| compound | space group | functional | remark | formation energy [eV/atom] |
|---|---|---|---|---|
| Ba₂AgSb | Fm3̄m | PBEsol | - | -0.72 |
| Na₂LiS₃ | Amm2 | PBE | doubtful: it includes the strain energy of another functional's geometry | -0.82 |